First-principles data

r2SCAN predicts that ordered Hf₀.₅Zr₀.₅Co₂B₂ in P4/mmm, #123 has a ρ_calc of 9.01 g/cm3, an energy above the convex hull of competing phases of 19 meV per atom, a cohesive energy Ec of 6.19 eV per atom and a N(EF) of 0.32 per eV per atom.

r2SCAN predicts that half-Heusler MgNiSb in F-43m has a ρ_calc of 6.19 g/cm3, an energy above the convex hull of competing phases of -50 meV per atom, a cohesive energy Ec of 3.41 eV per atom and a N(EF) of 0.48 per eV per atom.

r2SCAN gives Fe₅Ir₇ in Cmmm, #65 a ρ_calc of 16.78 g/cm3, an energy above the convex hull of competing phases of 112 meV per atom, a cohesive energy Ec of 6.16 eV per atom and a N(EF) of 0.71 per eV per atom.

r2SCAN predicts that La₂InGa₂ in Cmmm, #65 has a ρ_calc of 6.66 g/cm3, an energy above the convex hull of competing phases of 23 meV per atom, a cohesive energy Ec of 3.92 eV per atom and a N(EF) of 0.52 per eV per atom.

r2SCAN+U gives Li8Mn3Cr(PO4)6 in P1 a ρ_calc of 2.96 g/cm3 and an energy above the convex hull of competing phases of 34 meV per atom.

r2SCAN gives dirubidium monofluorophosphate in Pnma, #62 a ρ_calc of 3.52 g/cm3, an energy above the convex hull of competing phases of -32 meV per atom and a cohesive energy Ec of 4.64 eV per atom.

r2SCAN predicts that wolframite-type scandium orthoniobate in P2/c, #13 has a ρ_calc of 4.80 g/cm3, an energy above the convex hull of competing phases of -54 meV per atom and a cohesive energy Ec of 7.00 eV per atom.

r2SCAN predicts that Mg2Cd3TeS4 in P1 has a ρ_calc of 4.10 g/cm3 and a cohesive energy Ec of 3.13 eV per atom.

r2SCAN gives CoScTe in F4̄3m, #216 a ρ_calc of 7.05 g/cm3, an energy above the convex hull of competing phases of 148 meV per atom and a cohesive energy Ec of 4.45 eV per atom.

Experiment gives Zr6CoAl2 (P-62m) a density of 6.08 g/cm³ (β1-K2UF6 type, X-ray density, X-ray powder diffraction). PBEsol gives Zr₆CoAl₂ in P6̄2m, #189 a ρ_calc of 6.24 g/cm3, an energy above the convex hull of competing phases of 5 meV per atom and a N(EF) of 1.22 per eV per atom.

r2SCAN gives AgTe₅ in Cmcm, #63 a ρ_calc of 6.89 g/cm3, an energy above the convex hull of competing phases of 37 meV per atom, a cohesive energy Ec of 2.35 eV per atom and a N(EF) of 0.52 per eV per atom.

r2SCAN predicts that ZnAlAsS in R3m, #160 has a ρ_calc of 3.89 g/cm3, an energy above the convex hull of competing phases of 3 meV per atom and a cohesive energy Ec of 3.52 eV per atom.

In experiments on Al2O3 (R-3c), the density is 4 g/cm³ (corundum, ruby) and the cohesive energy is 6.38 eV per atom (rhombohedral, atomization enthalpy at 298 K, thermochemical cycle). r2SCAN+rVV10 gives alpha-Al2O3 in R-3c a ρ_calc of 4.00 g/cm3, an energy above the convex hull of competing phases of -320 meV per atom and a cohesive energy Ec of 6.58 eV per atom.

r2SCAN predicts that Ta₂WRu in Fm3̄m, #225 has a ρ_calc of 16.56 g/cm3, an energy above the convex hull of competing phases of -17 meV per atom, a cohesive energy Ec of 7.87 eV per atom and a N(EF) of 0.25 per eV per atom.

In the lab, PbS (galena, Fm-3m) shows a density of 7.4 g/cm³. r2SCAN predicts that PbS in Pm-3m has a ρ_calc of 8.23 g/cm3, an energy above the convex hull of competing phases of 264 meV per atom and a N(EF) of 0.18 per eV per atom.

r2SCAN predicts that YPdBi in P63/mmc (no spin) has a ρ_calc of 9.31 g/cm3, a cohesive energy Ec of 4.36 eV per atom and a N(EF) of 0.21 per eV per atom.

r2SCAN+rVV10 gives HgBeSe₂ in I4̄2d, #122 a ρ_calc of 6.92 g/cm3, an energy above the convex hull of competing phases of 31 meV per atom and a cohesive energy Ec of 3.08 eV per atom.

r2SCAN gives YGa2 in P6/mmm a ρ_calc of 6.07 g/cm3, an energy above the convex hull of competing phases of -63 meV per atom, a cohesive energy Ec of 4.04 eV per atom and a N(EF) of 0.36 per eV per atom.

r2SCAN gives perovskite gadolinium orthogallate a ρ_calc of 8.14 g/cm3, an energy above the convex hull of competing phases of 24 meV per atom and a cohesive energy Ec of 6.02 eV per atom.

r2SCAN gives Ba₃Ir₂O₉ in R3̄c, #167 a ρ_calc of 7.65 g/cm3, an energy above the convex hull of competing phases of -27 meV per atom and a cohesive energy Ec of 5.19 eV per atom.

r2SCAN+rVV10 predicts that Ca3SbN in Pm-3m has a ρ_calc of 3.77 g/cm3, an energy above the convex hull of competing phases of -136 meV per atom and a cohesive energy Ec of 4.18 eV per atom.

PBEsol gives VNiGa in P63/mmc a ρ_calc of 8.03 g/cm3, an energy above the convex hull of competing phases of 28 meV per atom and a N(EF) of 0.79 per eV per atom.

r2SCAN gives Mg₇Al₂₂O₄₀ in Cm, #8 a ρ_calc of 3.60 g/cm3, an energy above the convex hull of competing phases of 32 meV per atom and a cohesive energy Ec of 6.20 eV per atom.

r2SCAN predicts that MgZn₂Te₃ in Cc, #9 has a ρ_calc of 4.92 g/cm3, an energy above the convex hull of competing phases of 13 meV per atom and a cohesive energy Ec of 2.63 eV per atom.

r2SCAN gives NaLa2RuO6 in P21/c a ρ_calc of 6.20 g/cm3, an energy above the convex hull of competing phases of -39 meV per atom and a cohesive energy Ec of 5.87 eV per atom.

r2SCAN+rVV10 predicts that LiSiBO₄ in I4̄, #82 has a ρ_calc of 2.80 g/cm3, an energy above the convex hull of competing phases of -11 meV per atom and a cohesive energy Ec of 6.26 eV per atom.

r2SCAN gives Cd₂ZnO₃ in Imm2, #44 a ρ_calc of 6.40 g/cm3, an energy above the convex hull of competing phases of 77 meV per atom and a cohesive energy Ec of 3.33 eV per atom.

As measured, ThSiTe (tetragonal, P4/nmm) has a density of 7.97 g/cm³ (powder, directly measured). r2SCAN+rVV10 gives ThSiTe in I4/mmm, #139 a ρ_calc of 8.08 g/cm3, an energy above the convex hull of competing phases of 30 meV per atom, a cohesive energy Ec of 5.58 eV per atom and a N(EF) of 0.20 per eV per atom.

r2SCAN gives CaV₂O₅ in Pmmn, #59 a ρ_calc of 3.70 g/cm3, an energy above the convex hull of competing phases of -13 meV per atom and a cohesive energy Ec of 6.12 eV per atom.

r2SCAN predicts that Fe₅Al₈ in I4̄3m, #217 has a ρ_calc of 4.81 g/cm3, an energy above the convex hull of competing phases of 44 meV per atom, a cohesive energy Ec of 4.21 eV per atom and a N(EF) of 0.39 per eV per atom.

r2SCAN predicts that Ti₅GaSb₃ in P6₃/mcm, #193 has a ρ_calc of 6.97 g/cm3, an energy above the convex hull of competing phases of -36 meV per atom, a cohesive energy Ec of 4.37 eV per atom and a N(EF) of 0.53 per eV per atom.

Measurements on GdScO3 (Pnma) find a density of 6.638 g/cm³ (perovskite, from unit-cell volume). r2SCAN predicts that orthorhombic gadolinium scandium oxide has a ρ_calc of 6.64 g/cm3, an energy above the convex hull of competing phases of -6 meV per atom and a cohesive energy Ec of 7.11 eV per atom.